Formula  Symmetry  System  Method  Result
trigonal InAl$_{2}$P$_{2}$As  #156  (11$\bar{2}$0) surface plane, film 4.0 angstroms in thickness  PBEsol  electron affinity 3.8 eV
HfTi2N3  I4/mmm  (110) surface, 4.4 Å film  PET-OMAD-S (machine-learned potential)  surface energy 1.4 J/m2
monoclinic GeSi$_{3}$O$_{8}$  #10  hafnium incorporated on the germanium sublattice, 1 in every 4 substituted  PBE  calculated widest gap near the Fermi level 3.490 eV; calculated gap between filled and empty levels 3.490 eV
chalcopyrite AgGaS$_{2}$  #122  neutral silver-site vacancy, 32-atom host supercell, chemical potentials taken from the elemental phases  MACE-MPA-0+D3(BJ) (machine-learned potential)  defect formation energy 0.7 eV